Task: estimate the r²SCAN+rVV10 result for the Nb3Te (210) surface [Pm-3n].
Answer: work function φ 4.04 eV

Q: What does r²SCAN+U give for Mg7NiO8 [P4/mmm]?
A: The mean atomic volume is 9.3 Å3/atom.

Task: estimate the hybrid DFT (HSE06) result for Na2AuSb [Cmcm].
Answer: theoretical minimum vertical gap between the valence and conduction bands 0.72 eV

Task: estimate the hybrid DFT (HSE06) result for Ba24MoTe15O72 [P3m1].
Answer: theoretical electronic band gap E_g with SOC included 4.48 eV

Q: What does DFT (r2SCAN) give for W15MoB16 [C2]?
A: The theoretical electronic band gap is 0.00 eV.

Q: What does DFT (r2SCAN) give for the Zr2TiN (0001) surface [P63/mmc]?
A: The surface energy γ is 1.81 J m-2.

Task: estimate the DFT (r2SCAN) result for the (110) surface of ZnSnSb2 [I-42d] (remark: on (110), next to Sb and Sn).
Answer: dissociative chemisorption energy of H2 with fragments on neighbouring sites at the r²SCAN level -0.33 eV

Q: What does DFT (r2SCAN) give for the Ti7WAl24 (001) surface [P4/mmm]?
A: The surface energy γ is 2.02 J m-2.

Task: estimate the DFT (r2SCAN) result for Mn5Fe2 [C2/m] (remark: the magnetic order is undecided).
Answer: net magnetic moment μ 0.00 Bohr magnetons per atom

Q: What does DFT (r2SCAN) give for interstitial Ni in Hf3Cu4Si2 [P-62m]?
A: The Ni binding energy (one added atom) is -1.96 eV, the effective volume of one added nickel atom is 15.7 Å^3 and the difference in total cell magnetic moment (with minus without one interstitial Ni atom) is 0.00 Bohr magnetons.

Q: What does DFT (r2SCAN) give for the (010) surface of TiW2Re [Immm]?
A: The surface energy γ is 3.29 J m-2.

Q: What does r²SCAN+rVV10 give for Sc2(SeO3)(SeO4)(TeO3) [P21/c]?
A: The theoretical electronic band gap is 4.25 eV.

Q: What does a search for surface states (r²SCAN+rVV10) give for Cd3BeS4 [Pmn21] (remark: may differ on a face or cut of like energy)?
A: The theoretical part of the energy gap E_g taken up by surface states is 0.00 eV, the theoretical extension of filled surface states into the gap from the valence band edge is 0.00 eV and the theoretical band gap narrowing due to unoccupied surface states is 0.00 eV.

Task: estimate the DFT (r2SCAN) result for zircon scandium vanadate.
Answer: high-frequency dielectric constant ε_∞ (r2SCAN) 4.68

Q: What does r²SCAN+rVV10 give for BaSm2Se4 [Pnma]?
A: The crystallographic density D_x is 6.01 g/cm3 and the E_compound − E_competing phases is -34 meV/atom.
Measurements on it find a density of 6 g/cm³ (CaFe2O4 type, pycnometry).

Task: estimate the DFT (r2SCAN) result for Sr5Bi2O2 [P4/mmm].
Answer: shear modulus G 27 GPa and tensile modulus 67 GPa